Computed values

We ran r2SCAN on an In atom (bonded to 6 O at 2.03 to 2.53 Å) in amorphous indium gallium zinc oxide with an atomic ratio of In:Ga:Zn = 4:2:3 (defect-free, quenched sample 4) (remark: such values missed their lab check, which had only other elements; a learned potential made the glass) and found that its ¹¹⁵In nuclear quadrupole coupling constant (C_Q) is -307 MHz and its quadrupolar asymmetry parameter ηQ is 0.71.
We ran r²SCAN+rVV10 on polar o-ZrO2 with 18.8% of the cations replaced by Ce (stress-free, one quasi-random Zr26Ce6O64 cell, uniform polarization reversal with oxygen crossing the cation planes, through Pbcm) (remark: this method missed its lab check; real films switch at far lower fields) and found that its intrinsic coercive field from the maximum slope of the switching path, forward is 11.8 MV/cm and its backward-switching intrinsic Ec, from the steepest gradient of the energy–polarization path is 11.5 MV/cm.
We ran r2SCAN on Zn at the Cu(111)/TiN(111) coincidence interface with Ti-terminated TiN (substituting for Cu 1.1 Å from the interface plane, one solute atom per 0.66 nm², matched at 4:3 surface cells, rotated by 30°, TiN strained by -2.4% and -2.4%) (remark: not checked against measurements; an idealized interface, with no sites tried inside the TiN) and found that its E_seg vs. substitutional solute in bulk Cu (E_seg < 0: segregation favored) is -0.08 eV.
When dissociative electron attachment to gas-phase TaF3Cl2 yielding TaF2Cl2⁻ + F is calculated with r²SCAN-D4//ωB97X-D3(BJ) (remark: not checked against measurements), the thermodynamic threshold (T = 0 K) is 4.05 eV.